With r2SCAN+U, we obtain for Pb₂CeMnO₆ [C2/m] an electrons per atom (filled shells, Ce 4f) of 0.9, a band centre from the valence band top (filled shells, Ce 4f) of -1.98 eV, an electrons per atom (filled shells, Mn 3d) of 4.8, a band centre from the valence band top (filled shells, Mn 3d) of -4.13 eV, an electrons per atom (filled shells, O 2p) of 4.8 and a band centre from the valence band top (filled shells, O 2p) of -2.56 eV.
Calculations on La₃SI₇ [P3m1] with r2SCAN+rVV10 yield an electrons per atom (filled shells, La 5d) of 1.7, an electrons per atom (filled shells, La 4f) of 0.2, a band centre from the valence band top (filled shells, La 4f) of -0.74 eV, an electrons per atom (filled shells, S 3p) of 4.7, a band centre from the valence band top (filled shells, S 3p) of -1.20 eV and an electrons per atom (filled shells, I 5p) of 5.3.
Calculations on La₃Co₂Ni₄ [C2/m] with DFT (r2SCAN) yield an electrons per atom (filled shells, La 5d) of 2.3, a band centre from the Fermi level (filled shells, La 5d) of -2.33 eV, an electrons per atom (filled shells, La 4f) of 0.2, a band centre from the Fermi level (filled shells, La 4f) of -1.69 eV, an electrons per atom (filled shells, Co 3d) of 7.8 and a band centre from the Fermi level (filled shells, Co 3d) of -2.22 eV.
Calculations on La4PdSi3 [Pmm2] with DFT (r2SCAN) yield an electrons per atom (filled shells, La 5d) of 2.2, a band centre from the Fermi level (filled shells, La 5d) of -1.84 eV, an electrons per atom (filled shells, La 4f) of 0.1, a band centre from the Fermi level (filled shells, La 4f) of -1.55 eV, an electrons per atom (filled shells, Pd 4d) of 9.2 and a band centre from the Fermi level (filled shells, Pd 4d) of -3.42 eV.
With r2SCAN+rVV10, we obtain for AgCu(NH₃)₄(SCN)₃ [C2/m] an electrons per atom (filled shells, Ag 4d) of 9.9, a band centre from the valence band top (filled shells, Ag 4d) of -2.82 eV, an electrons per atom (filled shells, Cu 3d) of 9.3, a band centre from the valence band top (filled shells, Cu 3d) of -2.20 eV, an electrons per atom (filled shells, C 2p) of 2.1 and a band centre from the valence band top (filled shells, C 2p) of -4.56 eV.
With DFT (r2SCAN), we obtain for La₆Pt₄Bi [Cmcm] an electrons per atom (filled shells, La 5d) of 2.0, a band centre from the Fermi level (filled shells, La 5d) of -2.59 eV, an electrons per atom (filled shells, La 4f) of 0.2, a band centre from the Fermi level (filled shells, La 4f) of -2.48 eV, an electrons per atom (filled shells, Pt 5d) of 8.9 and a band centre from the Fermi level (filled shells, Pt 5d) of -3.70 eV.
Calculations on MgHfPd₂Ga₂ [P3̄m1] with DFT (r2SCAN) yield an electrons per atom (filled shells, Ga 4p) of 2.6 and a band centre from the Fermi level (filled shells, Ga 4p) of -2.98 eV.
With r2SCAN+rVV10, we obtain for Ba₅Sn₂Sb₆ [Pbam] an electrons per atom (filled shells, Ba 5p) of 6.0, a band centre from the valence band top (filled shells, Ba 5p) of -13.63 eV, an electrons per atom (filled shells, Sn 5s) of 1.4, a band centre from the valence band top (filled shells, Sn 5s) of -7.84 eV, an electrons per atom (filled shells, Sn 5p) of 2.5 and an electrons per atom (filled shells, Sb 5s) of 1.8.
With DFT (r2SCAN), we obtain for VRu₂Ir [P1] an electrons per atom (filled shells, V 3d) of 3.8, a band centre from the Fermi level (filled shells, V 3d) of -2.22 eV, an electrons per atom (filled shells, Ru 4d) of 7.2, a band centre from the Fermi level (filled shells, Ru 4d) of -3.01 eV, an electrons per atom (filled shells, Ir 5d) of 7.8 and a band centre from the Fermi level (filled shells, Ir 5d) of -3.89 eV.
Calculations on LaNbAsO [P4/nmm] with DFT (r2SCAN) yield an electrons per atom (filled shells, As 4s) of 1.6, a band centre from the Fermi level (filled shells, As 4s) of -10.83 eV, an electrons per atom (filled shells, As 4p) of 3.7, a band centre from the Fermi level (filled shells, As 4p) of -2.84 eV, an electrons per atom (filled shells, O 2p) of 4.7 and a band centre from the Fermi level (filled shells, O 2p) of -3.60 eV.
Calculations on C₁₈H₁₆B₂F₈N₄ [P1̄] with r2SCAN+rVV10 yield an electrons per atom (filled shells, N 2p) of 3.1, a band centre from the valence band top (filled shells, N 2p) of -4.79 eV, an electrons per atom (filled shells, F 2p) of 5.6 and a band centre from the valence band top (filled shells, F 2p) of -3.58 eV.
With DFT (r2SCAN), we obtain for PbLa2S4 [I-42d] an electrons per atom (filled shells, S 3p) of 4.7 and a band centre from the valence band top (filled shells, S 3p) of -1.77 eV.
Calculations on NiCoP2S6 [C2] with r2SCAN+rVV10 yield an electrons per atom (filled shells, Ni 3d) of 8.5, a band centre from the valence band top (filled shells, Ni 3d) of -2.29 eV, an electrons per atom (filled shells, Co 3d) of 7.4, a band centre from the valence band top (filled shells, Co 3d) of -2.40 eV, an electrons per atom (filled shells, P 3p) of 2.9 and an electrons per atom (filled shells, S 3p) of 4.6.
Calculations on Nb₄InB₂S [P6̄m2] with DFT (r2SCAN) yield an electrons per atom (filled shells, Nb 4d) of 4.1, a band centre from the Fermi level (filled shells, Nb 4d) of -3.10 eV, an electrons per atom (filled shells, In 5s) of 1.1, a band centre from the Fermi level (filled shells, In 5s) of -5.61 eV, an electrons per atom (filled shells, In 5p) of 2.1 and a band centre from the Fermi level (filled shells, In 5p) of -2.81 eV.
With DFT (r2SCAN), we obtain for Sc₃HfC₂Se₂ [P3m1] an electrons per atom (filled shells, Sc 3d) of 1.8, a band centre from the Fermi level (filled shells, Sc 3d) of -3.09 eV, an electrons per atom (filled shells, Hf 5d) of 2.8, an electrons per atom (filled shells, C 2p) of 3.5, a band centre from the Fermi level (filled shells, C 2p) of -2.63 eV and an electrons per atom (filled shells, Se 4p) of 4.7.
With DFT (r2SCAN), we obtain for Fe₂Ru₄GaAl [P4/mmm] an electrons per atom (filled shells, Ga 4p) of 2.3, a band centre from the Fermi level (filled shells, Ga 4p) of -3.80 eV, an electrons per atom (filled shells, Al 3p) of 2.2 and a band centre from the Fermi level (filled shells, Al 3p) of -3.69 eV.
Calculations on C6H4O2NCl [P-1] with r2SCAN+rVV10 yield an electrons per atom (filled shells, C 2p) of 2.6, a band centre from the valence band top (filled shells, C 2p) of -4.73 eV, an electrons per atom (filled shells, H 1s) of 0.6, a band centre from the valence band top (filled shells, H 1s) of -5.86 eV, an electrons per atom (filled shells, O 2p) of 4.7 and a band centre from the valence band top (filled shells, O 2p) of -3.68 eV.
Calculations on Cr4GeC2S [P-6m2] with DFT (r2SCAN) yield an electrons per atom (filled shells, C 2p) of 3.4, a band centre from the Fermi level (filled shells, C 2p) of -4.34 eV, an electrons per atom (filled shells, S 3p) of 4.6 and a band centre from the Fermi level (filled shells, S 3p) of -5.18 eV.
With DFT (r2SCAN), we obtain for VFe2Pd8 [C2/m] an electrons per atom (filled shells, V 3d) of 3.7, a band centre from the Fermi level (filled shells, V 3d) of -1.84 eV, an electrons per atom (filled shells, Fe 3d) of 6.4, a band centre from the Fermi level (filled shells, Fe 3d) of -3.87 eV, an electrons per atom (filled shells, Pd 4d) of 9.3 and a band centre from the Fermi level (filled shells, Pd 4d) of -3.07 eV.
Calculations on Y₄Te₃Se [R3̄m] with r2SCAN+rVV10 yield an electrons per atom (filled shells, Y 4d) of 2.3, an electrons per atom (filled shells, Te 5s) of 1.6, a band centre from the Fermi level (filled shells, Te 5s) of -12.95 eV, an electrons per atom (filled shells, Te 5p) of 4.5, a band centre from the Fermi level (filled shells, Te 5p) of -4.61 eV and an electrons per atom (filled shells, Se 4p) of 4.5.
Calculations on Pb2CdUO6 [P21/c] with DFT (r2SCAN) yield an electrons per atom (filled shells, Pb 6s) of 1.8, a band centre from the valence band top (filled shells, Pb 6s) of -5.48 eV, an electrons per atom (filled shells, Pb 6p) of 0.9, a band centre from the valence band top (filled shells, Pb 6p) of -2.97 eV, an electrons per atom (filled shells, Cd 4d) of 9.9 and a band centre from the valence band top (filled shells, Cd 4d) of -6.60 eV.
Calculations on Pd₂PtBi₄ [C2/m] with r2SCAN+rVV10 yield an electrons per atom (filled shells, Pd 4d) of 9.3, a band centre from the Fermi level (filled shells, Pd 4d) of -3.31 eV, an electrons per atom (filled shells, Pt 5d) of 9.0, a band centre from the Fermi level (filled shells, Pt 5d) of -3.61 eV, an electrons per atom (filled shells, Bi 6s) of 1.8 and a band centre from the Fermi level (filled shells, Bi 6s) of -11.09 eV.
Calculations on RbCu₂F₇ [C2/c] with DFT (r2SCAN) yield an electrons per atom (filled shells, Rb 4p) of 6.0, a band centre from the valence band top (filled shells, Rb 4p) of -6.88 eV, an electrons per atom (filled shells, Cu 3d) of 8.8, a band centre from the valence band top (filled shells, Cu 3d) of -2.53 eV, an electrons per atom (filled shells, F 2p) of 5.6 and a band centre from the valence band top (filled shells, F 2p) of -2.61 eV.
With DFT (r2SCAN), we obtain for Hf₄Ta₂Ga₃C₃ [C2/c] an electrons per atom (filled shells, Hf 5d) of 2.9, a band centre from the Fermi level (filled shells, Hf 5d) of -3.08 eV, an electrons per atom (filled shells, Ta 5d) of 3.8, a band centre from the Fermi level (filled shells, Ta 5d) of -3.20 eV, an electrons per atom (filled shells, Ga 4s) of 1.2 and a band centre from the Fermi level (filled shells, Ga 4s) of -6.33 eV.